Computed values

We ran r2SCAN+rVV10 on C<sub>20</sub>H<sub>22</sub>CuN<sub>4</sub>O<sub>8</sub> (P-1, No. 2) and found that its mean spins with what they induce (Cu) is 1 μB.